DFT results

Within r2SCAN, an O atom (bonded to 2 In and 2 Zn at 1.94 to 2.27 Å) in In-Ga-Zn oxide (amorphous, 3:1:2 metal atomic ratio) (defect-free, quenched sample 5) (remark: such values missed their lab check; a learned potential made the glass) is found to have a quadrupole coupling C_Q of ¹⁷O of 0.80 MHz and a field-gradient asymmetry η of 0.51.
Within binary-encounter-Bethe (BEB) theory on Hartree-Fock orbitals with an ωB97M-V threshold, gaseous TeO2 (name: tellurium dioxide) (remark: not checked against measurements) is found to have a total electron-impact ionization cross section at 12 eV of 0.150 Å², a total electron-impact ionization cross section at 15 eV of 0.747 Å², a total electron-impact ionization cross section at 20 eV of 2.22 Å², a total electron-impact ionization cross section at 30 eV of 4.35 Å², a total electron-impact ionization cross section at 50 eV of 6.24 Å² and a total electron-impact ionization cross section at 70 eV of 6.78 Å².